Calculated properties

Within r2SCAN meta-GGA, ordered Ta0.5Nb0.5C (P-6, no. 174) (remark: doubtful: the cell's symmetry or starting geometry may have kept it from a lower structure) is found to have a density of states N(E) averaged over approximately EF ± 0.4 eV of 0.531 states/eV per atom. A P_Ge center in ordered Si1.5Ge0.5C (P2_1, no. 4) (1/4 substitution) was studied in DFT (PBEsol), where its density of states N(E) averaged over approximately EF ± 0.4 eV equals 0.185 states/eV per atom. A Nb_Ti center in S4SnTi (P2/m, no. 10) (1/4 substitution) was studied in rev-vdW-DF2 (remark: doubtful: the average over energy may be far from the value at the Fermi level itself, and can even change the other way), where its density of states N(E) averaged over approximately EF ± 0.4 eV equals 0.242 states/eV per atom. Ba2Co3O6Sr (C2, no. 5) was studied in r2SCAN meta-GGA, where its density of states N(E) averaged over approximately EF ± 0.4 eV equals 0.307 states/eV per atom, its spin polarization near EF equals -98.50 % and its highest spin magnetic moment among all atomic sites equals 2.301 μB.